6H-carborundum (+1.5% uniaxial strain parallel to [0001]) was studied in non-SCC DFTB (tight binding), where its energy relative to the unstrained cell equals 3.299 meV/atom and its uniaxial stress, positive in tension equals 6.298 GPa.
Sn2SiGe3 (P3m1) (-0.75% biaxial strain in the (0001) plane) was studied in PBEsol, where its energy relative to the unstrained cell equals 1.619 meV/atom and its mean in-plane stress, positive in tension equals -1.169 GPa.
Within PBE, NbAs (niobium monoarsenide) (I4_1md) (+3% biaxial strain parallel to (100)) is found to have an energy relative to the unstrained cell of 22.44 meV/atom and a mean in-plane stress, positive in tension of 6.597 GPa.
Within PET-OMat-S+D3(BJ) (machine-learned potential), BiSbSeTe2 (Cm) (+1.5% biaxial strain parallel to (001)) is found to have an energy relative to the unstrained cell of 2.179 meV/atom and a mean in-plane stress, positive in tension of 0.711 GPa.
WMoSTe3 (P3m1) (+2.4% uniaxial strain along [1-100], other dimensions held) was studied in rVV10, where its energy relative to the unstrained cell equals 5.638 meV/atom and its uniaxial stress, positive in tension equals 3.025 GPa.
Within Stillinger-Weber (force field), CdHgSTe (P3m1) (-1.2% uniaxial strain parallel to [0001]) is found to have an energy relative to the unstrained cell of 0.892 meV/atom and a uniaxial stress, positive in tension of -0.818 GPa.
Within PBEsol, HfZr3O8 (Amm2) (+3% biaxial strain in the (010) plane, other dimensions held) (remark: doubtful) is found to have an energy relative to the unstrained cell of 21.65 meV/atom.
Within r2SCAN, tetragonal strontium acetylide (I4/mmm) (-3% uniaxial strain parallel to [110]) is found to have an energy relative to the unstrained cell of 5.818 meV/atom and a uniaxial stress, positive in tension of -3.439 GPa.
NiSi2 (nickel disilicide) (I4/mcm) (+1.6% biaxial strain parallel to (001)) was studied in GFN1-xTB (tight binding), where its energy relative to the unstrained cell equals 2.436 meV/atom and its mean in-plane stress, positive in tension equals 1.753 GPa.
Within PBEsol, GeN4O2SiTi2 (P1) (+1% biaxial strain parallel to (001)) is found to have an energy relative to the unstrained cell of 1.134 meV/atom and a mean in-plane stress, positive in tension of 1.491 GPa.
Within LAK, double perovskite barium yttrium niobate (+2% equibiaxial strain in (111), other strain components zero) is found to have an energy relative to the unstrained cell of 12.04 meV/atom and a mean in-plane stress, positive in tension of 6.070 GPa.
Within vdW-DF-C09, BiLiO6Pb2 (R3) (-1.5% equibiaxial strain in (0001), other strain components zero) is found to have an energy relative to the unstrained cell of 4.646 meV/atom and a mean in-plane stress, positive in tension of -3.621 GPa.